Simulation summary

When MgCd₃STe₃ [P3m1] is calculated with r²SCAN+D4+SOC, the hole effective mass (harmonic mean over directions) is 0.254 m_0.
When SrCa₅Ga₄P₈ [C2] is calculated with r²SCAN+D3(BJ), the hole effective mass (harmonic mean over directions) is 0.332 m_0.
We ran LDA on Sn₂PtSe₆ [R3̄] and found that its hole effective mass (harmonic mean over directions) is 0.301 m_0.
When CuAg3Cd2I8 [C2] is calculated with HLE16, the hole effective mass (harmonic mean over directions) is 1.442 m_0.
We ran vdW-DF2 on Cd₃Zn₂S₃Te₂ [Cm] (remark: doubtful) and found that its hole effective mass (harmonic mean over directions) is 0.164 m_0.
We ran optB88-vdW on LaYNb₂O₈ [I4̄] (remark: doubtful) and found that its hole effective mass (harmonic mean over directions) is 2.124 m_0.
When LiNbSe₃ [R3̄] is calculated with r²SCAN, the hole effective mass (harmonic mean over directions) is 0.436 m_0.
We ran LDA on LiLuTe₂ [P3̄m1] and found that its hole effective mass (harmonic mean over directions) is 0.279 m_0.
When a freestanding sheet of CrS₂ [R3m] (1 layer) is calculated with LDA, the hole effective mass (harmonic mean over directions) is 0.886 m_0.
When Sn5SiN8 [Pm] is calculated with PBEsol+D3(BJ) (remark: doubtful), the hole effective mass (harmonic mean over directions) is 1.876 m_0.
We ran r²SCAN+rVV10 on NiSe6F2 [C2/m] and found that its hole effective mass (harmonic mean over directions) is 0.784 m_0.
When MgCd₂Te₃ [Cc] is calculated with HSE, the hole effective mass (harmonic mean over directions) is 0.299 m_0.
We ran r²SCAN on Cd3ZnSTe3 [R3m] and found that its hole effective mass (harmonic mean over directions) is 0.231 m_0.
When Fr2SnI4 [I4/mmm] is calculated with r²SCAN+SOC, the hole effective mass (harmonic mean over directions) is 0.143 m_0.
We ran r²SCAN on In₄Al₂P₂Sb₃As [Pm] and found that its hole effective mass (harmonic mean over directions) is 0.117 m_0, its median optical transition energy is 3.817 eV and its ΔH_mix relative to In₂AlPAs₂ (Pm) and In₂AlPSb₂ (Pm) is 4.265 meV/atom.
When Zn2SnGeS6 [R3] is calculated with rev-vdW-DF2, the hole effective mass (harmonic mean over directions) is 0.490 m_0 and the ΔH_mix relative to ZnGeS₃ (R3̄) and ZnSnS₃ (R3̄) is 5.362 meV/atom.
When Sb₄In₂Se₇SCl₂ [P1] is calculated with GGA-PBEsol (remark: doubtful), the hole effective mass (harmonic mean over directions) is 0.371 m_0.
When AlGeP [P3m1] is calculated with PBEsol+SOC, the hole effective mass (harmonic mean over directions) is 0.149 m_0.
We ran BEEF-vdW on La4H8BrCl3 [Pm] and found that its hole effective mass (harmonic mean over directions) is 0.666 m_0 and its ΔH_mix relative to LaH₂Br (R3̄m) and LaH₂Cl (R3̄m) is 0.652 meV/atom.
We ran r²SCAN on SrMn₂F₆ [P3̄1m] (remark: doubtful) and found that its hole effective mass (harmonic mean over directions) is 5.802 m_0.
We ran SOGGA on RbNaZnS₂ [C2/c] and found that its hole effective mass (harmonic mean over directions) is 0.776 m_0.
When a freestanding sheet of HfTiSnS₆ [Cm] (3 layers) is calculated with rVV10, the hole effective mass (harmonic mean over directions) is 0.538 m_0.
We ran MS1 on β-V₂O₅ and found that its hole effective mass (harmonic mean over directions) is 2.881 m_0.
When LaYSn2Sb2O12 [P31m] is calculated with GGA-PBEsol, the hole effective mass (harmonic mean over directions) is 2.959 m_0 and the ΔH_mix relative to LaSnSbO₆ (P3̄1m) and YSnSbO₆ (P3̄1m) is -0.439 meV/atom.